[r²SCAN] orthorhombic SrCaAgF5 in Immm, no. 71: ρ = 4.72 g/cc, decomposition energy (negative if stable) = 22 meV per atom, cohesive energy per atom = 4.84 eV per atom
[r²SCAN] hexagonal Hf4Ta2ReC3N2 in P63/mmc, no. 194: ρ = 14.43 g/cc, decomposition energy (negative if stable) = 120 meV per atom, cohesive energy per atom = 7.91 eV per atom, total density of states (TDOS) at EF = 0.32 per eV per atom
[r2SCAN+rVV10] tetragonal In2TeSe2 in I41md, no. 109: ρ = 5.05 g/cc, decomposition energy (negative if stable) = 9 meV per atom, cohesive energy per atom = 3.22 eV per atom
[r²SCAN] PtHfIrO6 in Pmn21: ρ = 10.52 g/cc, decomposition energy (negative if stable) = 41 meV per atom, cohesive energy per atom = 5.77 eV per atom, total density of states (TDOS) at EF = 0.16 per eV per atom
[r²SCAN] tetragonal Zr4TaW2Tc3C5 in P4/mmm, no. 123: ρ = 10.43 g/cc, cohesive energy per atom = 7.55 eV per atom, total density of states (TDOS) at EF = 0.176 per eV per atom
[r2SCAN+rVV10] hexagonal Nb4P3N in P63/mmc, no. 194: ρ = 6.84 g/cc, decomposition energy (negative if stable) = 97 meV per atom, cohesive energy per atom = 6.42 eV per atom, total density of states (TDOS) at EF = 0.22 per eV per atom
[r²SCAN] Zr2TiN4 in Fd-3m: ρ = 5.32 g/cc, decomposition energy (negative if stable) = 147 meV per atom, cohesive energy per atom = 6.66 eV per atom
[r²SCAN] rhombohedral La3ScO6 in R-3, no. 148: ρ = 5.61 g/cc, decomposition energy (negative if stable) = 44 meV per atom, cohesive energy per atom = 7.00 eV per atom
[r²SCAN] MnGeTe3 in R-3: ρ = 5.70 g/cc, decomposition energy (negative if stable) = 2 meV per atom, cohesive energy per atom = 3.05 eV per atom, total density of states (TDOS) at EF = 0.42 per eV per atom
[r2SCAN+rVV10] monoclinic CrSiTeO7 in P21/c, no. 14: ρ = 5.08 g/cc, decomposition energy (negative if stable) = 67 meV per atom, cohesive energy per atom = 5.04 eV per atom
[r2SCAN+rVV10] triclinic YNiTiS5 in P1, no. 1: ρ = 3.77 g/cc, decomposition energy (negative if stable) = 115 meV per atom, cohesive energy per atom = 5.06 eV per atom, total density of states (TDOS) at EF = 0.08 per eV per atom
[r2SCAN+rVV10] triclinic YReNSeF2 in P-1, no. 2: ρ = 6.79 g/cc, decomposition energy (negative if stable) = 88 meV per atom, cohesive energy per atom = 5.92 eV per atom
[r²SCAN] monoclinic Ca3LaMnBi5 in P21/m, no. 11: ρ = 7.07 g/cc, decomposition energy (negative if stable) = 30 meV per atom, cohesive energy per atom = 3.30 eV per atom
[r2SCAN+rVV10] SnO in Pbca: ρ = 5.88 g/cc, decomposition energy (negative if stable) = 60 meV per atom, cohesive energy per atom = 4.56 eV per atom [expt.: SnO (P4/nmm): cohesive energy = 837.1 kJ/mol (standard enthalpy of atomisation at 298 K); SnO (tP4, P4/nmm): density = 6.45 g/cm³]
[r2SCAN+U] triclinic NiWSiO6 in P1, no. 1: ρ = 5.79 g/cc, decomposition energy (negative if stable) = 41 meV per atom
[r2SCAN+U] LiMoO3 in Cc: ρ = 4.90 g/cc, decomposition energy (negative if stable) = 91 meV per atom
[r²SCAN] rhombohedral Ag3Fe3Sc2O3F12 in R32, no. 155: ρ = 4.32 g/cc, decomposition energy (negative if stable) = 79 meV per atom, cohesive energy per atom = 4.70 eV per atom
[r²SCAN] orthorhombic Ag2AlF6 in Pnnn, no. 48: ρ = 4.83 g/cc, cohesive energy per atom = 4.00 eV per atom
[r²SCAN] orthorhombic Fe5Si3 in Cmmm, no. 65: ρ = 7.24 g/cc, decomposition energy (negative if stable) = 38 meV per atom, cohesive energy per atom = 4.87 eV per atom, total density of states (TDOS) at EF = 0.24 per eV per atom [expt.: Fe5Si3 (hexagonal, P63/mcm): density = 6.55 g/cm³]
[r²SCAN] monoclinic Cu4Ti3O8 in P2/m, no. 10: ρ = 4.85 g/cc, decomposition energy (negative if stable) = 113 meV per atom, cohesive energy per atom = 5.58 eV per atom
[r²SCAN] tetragonal Sr2ZnGeS5 in P4/nmm, no. 129: ρ = 3.38 g/cc, decomposition energy (negative if stable) = 280 meV per atom, cohesive energy per atom = 3.85 eV per atom, total density of states (TDOS) at EF = 0.02 per eV per atom
[r²SCAN] monoclinic AgTiVO5 in Cc, no. 9: ρ = 4.57 g/cc, decomposition energy (negative if stable) = 13 meV per atom, cohesive energy per atom = 5.70 eV per atom
[r²SCAN] TaRhZn in Cmmm: ρ = 12.75 g/cc, decomposition energy (negative if stable) = 71 meV per atom, cohesive energy per atom = 5.37 eV per atom, total density of states (TDOS) at EF = 0.40 per eV per atom
[r²SCAN] ScSiO3 in P21/c: ρ = 3.41 g/cc, decomposition energy (negative if stable) = 44 meV per atom, cohesive energy per atom = 6.72 eV per atom